We ran rev-vdW-DF2 on atomic I adsorbed on Si-terminated CoSi2(111) precovered with 3.4 acac per nm² (1.49 nm² cell, acac: acetylacetonate) (remark: the surface itself rearranges; the layer has a lower arrangement that the search missed) and found that its net atoms-in-molecules (AIM) charge of the adsorbate is -0.49 e, its ΔWF on adsorption is -0.13 eV and its maximum harmonic vibrational wavenumber of the adsorbate is 87 1/cm. When cyclo[CCCHCHCH] adsorbed on Si-terminated PtSi(011) (axes b < a < c) precovered with 12.7 Pt per nm² (slab cell with a surface area of 1.58 nm²) is calculated with rev-vdW-DF2 (remark: the surface itself rearranges; the layer rearranges into a lower form than its reference; the layer is metastable), the net atoms-in-molecules (AIM) charge of the adsorbate is -0.34 e, the ΔWF on adsorption is -0.34 eV and the maximum harmonic vibrational wavenumber of the adsorbate is 3124 1/cm. When atomic H on Al–Rh-terminated RhAl(110) in the presence of 7.9 preadsorbed H per nm² (slab cell with a surface area of 1.01 nm²) is calculated with rev-vdW-DF2, the net atoms-in-molecules (AIM) charge of the adsorbate is -0.25 e, the ΔWF on adsorption is -0.04 eV and the maximum harmonic vibrational wavenumber of the adsorbate is 1742 1/cm. When O3 adsorbed on Ru(0001) precovered with 9.8 CO per nm² (1.02 nm² cell) is calculated with rev-vdW-DF2 (remark: an adsorbed state may be short-lived; it may split as it lands), the net atoms-in-molecules (AIM) charge of the adsorbate is -0.84 e, the ΔWF on adsorption is -0.01 eV and the maximum harmonic vibrational wavenumber of the adsorbate is 780 1/cm. When Ir(acac)3 adsorbed on Ir(211) precovered with 5.5 NH per nm² (1.82 nm² cell, acac: acetylacetonate) is calculated with rev-vdW-DF2 (remark: the layer rearranges into a higher form than its reference, and a lower one may exist; the search may have missed a lower arrangement of the layer), the net atoms-in-molecules (AIM) charge of the adsorbate is -0.22 e, the ΔWF on adsorption is -0.67 eV and the maximum harmonic vibrational wavenumber of the adsorbate is 3109 1/cm. When CHF3 adsorbate on the unpassivated Ta-terminated θ-TaN(0001) surface (intact molecule, surface coverage 1.12 nm^-2) is calculated with r2SCAN+rVV10 (remark: the surface is metastable, as it has a lower form), the net QTAIM charge of the adsorbate is -0.07 e and the adsorbate-induced work-function shift, Δφ is -0.28 eV. We ran rev-vdW-DF2 on SiH2I2 adsorbed on Si-terminated tetragonal MoSi2(112) precovered with 4.0 PF3 per nm² (1.24 nm² cell) (remark: the surface itself rearranges; the layer rearranges into a lower form than its reference; an adsorbed state may be short-lived; the layer has a lower arrangement that the search missed; the search may have missed a lower arrangement of the layer) and found that its net atoms-in-molecules (AIM) charge of the adsorbate is 0.16 e, its ΔWF on adsorption is -0.57 eV and its maximum harmonic vibrational wavenumber of the adsorbate is 2222 1/cm. We ran rev-vdW-DF2 on adsorbed SiH2I on the Si-terminated (111) surface of NiSi2 at a preadsorbed Si coverage of 15.6 atoms nm⁻² (slab cell with a surface area of 1.15 nm²) (remark: the surface itself rearranges; the layer rearranges into a lower form than its reference) and found that its net atoms-in-molecules (AIM) charge of the adsorbate is -0.02 e, its ΔWF on adsorption is -0.30 eV and its maximum harmonic vibrational wavenumber of the adsorbate is 2162 1/cm. We ran rev-vdW-DF2 on COOH_ads on rhodium (100) and found that its net atoms-in-molecules (AIM) charge of the adsorbate is -0.46 e, its work function change upon adsorption at one adsorbate per 1.16 nm² is 0.03 eV and its maximum harmonic vibrational wavenumber of the adsorbate is 3565 1/cm. We ran rev-vdW-DF2 on SiH3Cl adsorption on the Ru/Si-terminated CsCl-type RuSi(110) surface bearing 7.2 Cl per nm² (slab cell with a surface area of 0.97 nm²) (remark: the layer rearranges into a higher form than its reference, and a lower one may exist) and found that its net atoms-in-molecules (AIM) charge of the adsorbate is 0.15 e, its ΔWF on adsorption is 0.00 eV and its maximum harmonic vibrational wavenumber of the adsorbate is 2218 1/cm. When H2 on Si-terminated tetragonal WSi2(112) with 4.8 CH nm⁻² preadsorbed (slab cell with a surface area of 1.24 nm²) is calculated with rev-vdW-DF2 (remark: the surface itself rearranges), the net atoms-in-molecules (AIM) charge of the adsorbate is -0.01 e, the ΔWF on adsorption is 0.01 eV and the maximum harmonic vibrational wavenumber of the adsorbate is 4248 1/cm. We ran rev-vdW-DF2 on SiH3N(CH3)2 adsorbed on Si-terminated TaSi2(10-12) precovered with 3.9 N(CH3)2 per nm² (1.53 nm² cell) (remark: an adsorbed state may be short-lived; it may split as it lands) and found that its net atoms-in-molecules (AIM) charge of the adsorbate is 0.00 e, its ΔWF on adsorption is 0.09 eV and its maximum harmonic vibrational wavenumber of the adsorbate is 3009 1/cm. We ran rev-vdW-DF2 on Al(CH3)3 adsorbed on Al-terminated RuAl(100) precovered with 2.5 Me-amd per nm² (1.61 nm² cell, Me-amd: N,N'-dimethylacetamidinate) and found that its net atoms-in-molecules (AIM) charge of the adsorbate is -0.35 e, its ΔWF on adsorption is 0.18 eV and its maximum harmonic vibrational wavenumber of the adsorbate is 3039 1/cm. We ran rev-vdW-DF2 on cyclo[CH2CH2CH2CH2CH] adsorbed on Al-terminated NiAl(100) and found that its net atoms-in-molecules (AIM) charge of the adsorbate is -0.80 e, its work function change upon adsorption at one adsorbate per 1.0 nm² is -0.36 eV and its maximum harmonic vibrational wavenumber of the adsorbate is 2995 1/cm. When HBr adsorbed on fluorinated hexagonal La2O3(0001), with 15.0 F per nm² (coverage 0.83 per nm², intact) is calculated with r2SCAN+rVV10 (remark: one of several forms of this termination; the surface is metastable, as it has a lower form; at best metastable, as a reacted form is lower in r2SCAN+rVV10), the net QTAIM charge of the adsorbate is 0.03 e and the adsorption-induced vacuum level shift is -0.09 eV. We ran r2SCAN+rVV10 on Ru(EtCp)2 adsorbed on fluorinated bixbyite Y2O3(111), with 3.1 bridging F per nm² (intact molecule, surface coverage 0.52 nm^-2) and found that its net QTAIM charge of the adsorbate is 0.00 e and its adsorption-induced vacuum level shift is -0.40 eV. We ran rev-vdW-DF2 on atomic H adsorbed on Si-terminated IrSi(011) (axes b < a < c) precovered with 8.9 Cl per nm² (slab cell with a surface area of 1.57 nm²) and found that its net atoms-in-molecules (AIM) charge of the adsorbate is -0.02 e, its ΔWF on adsorption is -0.02 eV and its maximum harmonic vibrational wavenumber of the adsorbate is 2135 1/cm. We ran rev-vdW-DF2 on HCO adsorbed on Si-terminated HfSi(210) (axes b < c < a) and found that its net atoms-in-molecules (AIM) charge of the adsorbate is -1.54 e, its work function change upon adsorption at one adsorbate per 1.07 nm² is 0.28 eV and its maximum harmonic vibrational wavenumber of the adsorbate is 2719 1/cm. We ran rev-vdW-DF2 on cyclo[CCHCHCHCH] adsorbed on Si-terminated NbSi2(10-12) precovered with 15.6 Si per nm² (slab cell with a surface area of 1.53 nm²) (remark: the surface itself rearranges; the layer rearranges into a lower form than its reference; the layer has a lower arrangement that the search missed; the layer is metastable) and found that its net atoms-in-molecules (AIM) charge of the adsorbate is -1.27 e, its ΔWF on adsorption is -0.26 eV and its maximum harmonic vibrational wavenumber of the adsorbate is 3133 1/cm. When Si3H8 on Ni/Si-terminated NiSi(111) in the presence of preadsorbed CH2CHCH2 (1.7 × 10¹⁴ cm⁻²) (slab cell with a surface area of 1.16 nm²) is calculated with rev-vdW-DF2, the net atoms-in-molecules (AIM) charge of the adsorbate is -0.06 e, the ΔWF on adsorption is 0.04 eV and the maximum harmonic vibrational wavenumber of the adsorbate is 2151 1/cm. When SiH3Cl adsorbed on Si-terminated MnP-type RhSi(011) (axes b < a < c) precovered with 4.4 CH2CHCH2 per nm² (1.58 nm² cell) is calculated with rev-vdW-DF2 (remark: an adsorbed state may be short-lived), the net atoms-in-molecules (AIM) charge of the adsorbate is -0.01 e, the ΔWF on adsorption is 0.03 eV and the maximum harmonic vibrational wavenumber of the adsorbate is 2210 1/cm. When NO on chlorinated m-HfO2(-111) with 2.3 on-top and 6.9 bridge-bonded Cl per nm² (intact molecule, surface coverage 0.76 nm^-2) is calculated with r2SCAN+rVV10, the net QTAIM charge of the adsorbate is 0.01 e, the adsorption-induced vacuum level shift is -0.08 eV and the absolute value of the Hirshfeld magnetic moment on the adsorbate is 0.96 Bohr magnetons. When AlCl3I adsorbate on Al/Cu-terminated η2-CuAl(001) slab (axes b < c < a) is calculated with rev-vdW-DF2 (remark: some starts fell apart, so it may be short-lived), the net atoms-in-molecules (AIM) charge of the adsorbate is -1.25 e, the work function change upon adsorption at one adsorbate per 1.23 nm² is 0.45 eV and the maximum harmonic vibrational wavenumber of the adsorbate is 340 1/cm. We ran rev-vdW-DF2 on H2O adsorbed on C6H6-precovered Mo(321) with 1.2 C6H6 per nm² (slab cell with a surface area of 1.67 nm²) and found that its net atoms-in-molecules (AIM) charge of the adsorbate is -0.07 e, its ΔWF on adsorption is -0.01 eV and its maximum harmonic vibrational wavenumber of the adsorbate is 3524 1/cm.